Computed values

Within HSE06, Y incorporated on the Hf sublattice in ZrHfO4 (P21, no. 4) (chemically ordered alloy) is found to have a displacement of Y from the lattice site in charge state +1 of 0.07 Å.